Compound & Space group & Method & Remark & Energy of formation [eV/atom] \\
\hline
orthorhombic SrPbTiSnO$_{6}$ & Pmm2, orthorhombic & GGA-PBE & doubtful: it includes the strain energy of another functional's geometry & -2.15 \\
trigonal ZrNb$_{4}$CrN$_{6}$ & P3m1, trigonal & GGA-PBEsol & - & -1.22 \\
cementite-type Cr$_{3}$C & - & DFT-LDA & doubtful: it includes the strain energy of another functional's geometry & -0.14 \\
trigonal Al$_{4}$TeSe$_{2}$S & P3m1, trigonal & PBE+D3(BJ) & - & -0.59 \\
rhombohedral In$_{5}$Bi & R$\bar{3}$m, rhombohedral & PET-OMat-S (machine-learned potential) & doubtful: it relaxed to a cell whose proportions differ from the given one's by over 8% & 0.04 \\
Cu4In3AlO8 & C2/m & MACE-MPA-0+D3(BJ) (machine-learned potential) & - & -1.47 \\
orthorhombic TiSi$_{3}$O$_{8}$ & Immm, orthorhombic & GGA-PBEsol & - & -2.84 \\
hexagonal Ta$_{6}$VSiC$_{4}$ & P$\bar{6}$m2, hexagonal & rSCAN & doubtful: it includes the strain energy of another functional's geometry & -0.55 \\
orthorhombic PZT 50/50 (Pb$_{2}$ZrTiO$_{6}$) & Pmm2, orthorhombic & GGA-PBE & doubtful: it includes the strain energy of another functional's geometry & -2.37 \\
orthorhombic TiMoAl$_{6}$ & Cmmm, orthorhombic & AM05 & doubtful: it includes the strain energy of another functional's geometry & -0.37 \\
PbCdSSe & P4/mmm & r²SCAN & - & -0.61 \\
hexagonal PbSnSb$_{2}$ & P$\bar{6}$m2, hexagonal & PET-MAD-S 1.6 (machine-learned potential) & - & 0.17 \\